DFT results

La$_8$GaGe$_2$ (C2/m)
functional: DFT-r2SCAN
resistivity times mean free path along worst axis: 36.4 ×10⁻¹⁶ Ω m²
spin polarisation of current: 1 %